Q: What does MACE-MPA-0 (machine-learned potential) give for palmierite-type K2PbMo2O8?
A: The single-crystal elastic constant C44 is 2.15 GPa and the Poisson's ratio (Voigt–Reuss–Hill average) is 0.385.

Q: What does SevenNet-0 (machine-learned potential) give for CsScTe2 in P6_3/mmc, No. 194?
A: The single-crystal elastic constant C44 is 8.74 GPa, the Poisson's ratio (Voigt–Reuss–Hill average) is 0.306, the aggregate compressional wave velocity VP is 2.688 km/s, the transverse sound velocity vt of the polycrystalline aggregate is 1.420 km/s and the Debye temperature from elastic constants is 141.8 K.

Task: estimate the PET-OMat-S (machine-learned potential) result for MgHf2B6 in P6/mmm, No. 191.
Answer: single-crystal elastic constant C44 190.3 GPa, Poisson's ratio (Voigt–Reuss–Hill average) 0.139, aggregate compressional wave velocity VP 7.630 km/s, transverse sound velocity vt of the polycrystalline aggregate 4.940 km/s and Debye temperature from elastic constants 752.2 K

Task: estimate the MACE-MPA-0 (machine-learned potential) result for U2N2Te in P-3m1, No. 164.
Answer: single-crystal elastic constant C44 69.45 GPa, Poisson's ratio (Voigt–Reuss–Hill average) 0.281, aggregate compressional wave velocity VP 4.212 km/s, transverse sound velocity vt of the polycrystalline aggregate 2.323 km/s and Debye temperature from elastic constants 288.5 K

Task: estimate the MACE-MPA-0 (machine-learned potential) result for Pd2CoNiGe2 in P-4m2, No. 115.
Answer: single-crystal elastic constant C44 39.13 GPa and Poisson's ratio (Voigt–Reuss–Hill average) 0.385

Q: What does MACE-MPA-0 (machine-learned potential) give for Co2NiAl5 in R-3m?
A: The single-crystal elastic constant C44 is 40.85 GPa, the Poisson's ratio (Voigt–Reuss–Hill average) is 0.331, the aggregate compressional wave velocity VP is 6.377 km/s, the transverse sound velocity vt of the polycrystalline aggregate is 3.205 km/s and the Debye temperature from elastic constants is 444.6 K.

Q: What does PET-OMat-S (machine-learned potential) give for YPd5Al4 in P4/mmm (on the lattice of ScPd5Al4)?
A: The single-crystal elastic constant C44 is 66.79 GPa, the Poisson's ratio (Voigt–Reuss–Hill average) is 0.352, the aggregate compressional wave velocity VP is 5.232 km/s, the transverse sound velocity vt of the polycrystalline aggregate is 2.501 km/s and the Debye temperature from elastic constants is 337.6 K.

Task: estimate the rigid-ion Morse (force field) result for SrSnO3 in R-3, No. 148.
Answer: single-crystal elastic constant C44 48.23 GPa, Poisson's ratio (Voigt–Reuss–Hill average) 0.300, aggregate compressional wave velocity VP 5.604 km/s, transverse sound velocity vt of the polycrystalline aggregate 2.996 km/s and Debye temperature from elastic constants 405.3 K

Task: estimate the PET-OMAD-S (machine-learned potential) result for Cs3Rb2AuSbP in R3m, No. 160.
Answer: single-crystal elastic constant C44 5.71 GPa, Poisson's ratio (Voigt–Reuss–Hill average) 0.294, aggregate compressional wave velocity VP 2.332 km/s, transverse sound velocity vt of the polycrystalline aggregate 1.259 km/s and Debye temperature from elastic constants 124.7 K

Q: What does PBEsol give for Sc2PtGa in P4/mmm (on the lattice of Sc2CoGa) (remark: doubtful: differences from other cells or methods may come from unequal k-meshes, smearings or other settings)?
A: The single-crystal elastic constant C44 is 86.68 GPa.

Task: estimate the MACE-MPA-0 (machine-learned potential) result for TiCu2Al in P4/mmm, No. 123.
Answer: single-crystal elastic constant C44 96.65 GPa, Poisson's ratio (Voigt–Reuss–Hill average) 0.317, aggregate compressional wave velocity VP 5.822 km/s, transverse sound velocity vt of the polycrystalline aggregate 3.014 km/s and Debye temperature from elastic constants 420.0 K

Task: estimate the MACE-MPA-0+D3(BJ) (machine-learned potential) result for Bi4As2Se3 in P-3m1, No. 164.
Answer: single-crystal elastic constant C44 23.55 GPa and Poisson's ratio (Voigt–Reuss–Hill average) 0.324

Q: What does PET-OMat-S (machine-learned potential) give for GdMnRuSi2 in I-4m2, No. 119?
A: The single-crystal elastic constant C44 is 88.98 GPa, the Poisson's ratio (Voigt–Reuss–Hill average) is 0.274, the aggregate compressional wave velocity VP is 5.733 km/s, the transverse sound velocity vt of the polycrystalline aggregate is 3.201 km/s and the Debye temperature from elastic constants is 417.0 K.

Task: estimate the r2SCAN result for CuIn3As2S2 in P-4m2.
Answer: single-crystal elastic constant C44 34.10 GPa, Poisson's ratio (Voigt–Reuss–Hill average) 0.319, aggregate compressional wave velocity VP 4.352 km/s, transverse sound velocity vt of the polycrystalline aggregate 2.242 km/s and Debye temperature from elastic constants 256.5 K

Q: What does PET-OMat-S (machine-learned potential) give for Ta5Cr3 in P4/mmm, No. 123?
A: The single-crystal elastic constant C44 is 42.82 GPa, the Poisson's ratio (Voigt–Reuss–Hill average) is 0.371, the aggregate compressional wave velocity VP is 4.502 km/s, the transverse sound velocity vt of the polycrystalline aggregate is 2.035 km/s and the Debye temperature from elastic constants is 272.8 K.

Task: estimate the MACE-MPA-0 (machine-learned potential) result for MgCdZn5O7 in R3m, No. 160.
Answer: single-crystal elastic constant C44 29.27 GPa, Poisson's ratio (Voigt–Reuss–Hill average) 0.359, aggregate compressional wave velocity VP 5.624 km/s, transverse sound velocity vt of the polycrystalline aggregate 2.639 km/s and Debye temperature from elastic constants 376.4 K